Calculated properties

According to r2SCAN meta-GGA, Y2CoIn8 (P4/mmm) has a bulk modulus of 68 GPa.
According to r2SCAN+rVV10, LiMgPdSn-type CrFeCoGe ((001)-plane biaxial strain: -0.8%) has a volume per atom of 11 Å3/atom.